DFT results

* Mn4AuC2As [P-6m2], neutral C vacancy, 32-atom cell: r²SCAN mean outward shift of the defect site's first shell of neighbours 0.057 Å, largest shift of a host atom 0.068 Å
* HgPb5Te6 [C2/m, monoclinic], neutral point defect V_Pb (site 3 of 3), simulation box of 36 atoms: PBEsol (remark: doubtful: the cell's symmetry or starting geometry may have kept it from a lower structure) mean outward shift of the defect site's first shell of neighbours 0.014 Å, largest shift of a host atom 0.253 Å
* YCa2SrSe4 [P2/m, monoclinic], neutral point defect Y_Ca (site 1 of 2), simulation box of 32 atoms: r²SCAN mean outward shift of the defect site's first shell of neighbours -0.037 Å, largest shift of a host atom 0.056 Å
* Nb5B2As [Fmmm], neutral As vacancy, 32-atom cell: r²SCAN mean outward shift of the defect site's first shell of neighbours -0.028 Å, largest shift of a host atom 0.067 Å
* Pb3Cd3S5Se [P1], neutral Pb-on-S antisite (site 3 of 5), 24-atom cell: r²SCAN mean outward shift of the defect site's first shell of neighbours 0.116 Å, largest shift of a host atom 0.271 Å
* Au2Cu3InSn6 [P-3m1], neutral Cu-on-Sn antisite (site 1 of 3), 36-atom cell: r²SCAN mean outward shift of the defect site's first shell of neighbours -0.194 Å, largest shift of a host atom 0.512 Å
* ZrHf2C3 [C2/m, monoclinic], neutral point defect V_C (next to 3 Hf and 3 Zr), simulation box of 24 atoms: r²SCAN mean outward shift of the defect site's first shell of neighbours 0.073 Å, largest shift of a host atom 0.077 Å
* Zn2HgSeTe2 [P1, triclinic], neutral point defect V_Te (site 1 of 4), simulation box of 24 atoms: r²SCAN mean outward shift of the defect site's first shell of neighbours -0.455 Å, largest shift of a host atom 2.980 Å
* AlB2PAs2 [Imm2, orthorhombic], neutral point defect P_As, simulation box of 30 atoms: r²SCAN mean outward shift of the defect site's first shell of neighbours -0.082 Å, largest shift of a host atom 0.083 Å
* cubic Laves phase Fe2La, neutral point defect La_Fe, simulation box of 24 atoms: r²SCAN mean outward shift of the defect site's first shell of neighbours 0.198 Å, largest shift of a host atom 0.238 Å
* InPd6Mn [P4/mmm, tetragonal], neutral point defect Pd_In, simulation box of 32 atoms: r²SCAN mean outward shift of the defect site's first shell of neighbours -0.017 Å, largest shift of a host atom 0.019 Å
* Cd2Pb3S5 [C2/m, monoclinic], neutral point defect V_S (site 2 of 3), simulation box of 30 atoms: r²SCAN mean outward shift of the defect site's first shell of neighbours -0.040 Å, largest shift of a host atom 0.271 Å
* CoNi2Cu5 [Pm], neutral Ni-on-Co antisite, 32-atom cell: r²SCAN mean outward shift of the defect site's first shell of neighbours -0.002 Å, largest shift of a host atom 0.025 Å
* Pd3Ni [P4/mmm], neutral Ni vacancy, 32-atom cell: r²SCAN mean outward shift of the defect site's first shell of neighbours -0.028 Å, largest shift of a host atom 0.059 Å
* PdTb2BaO5 [P4/mbm, tetragonal], neutral point defect Pd_Ba, simulation box of 36 atoms: PBEsol mean outward shift of the defect site's first shell of neighbours 0.086 Å, largest shift of a host atom 0.166 Å
* AlPd5Pt2 [Pbam, orthorhombic], neutral point defect V_Al, simulation box of 32 atoms: r²SCAN mean outward shift of the defect site's first shell of neighbours -0.010 Å, largest shift of a host atom 0.102 Å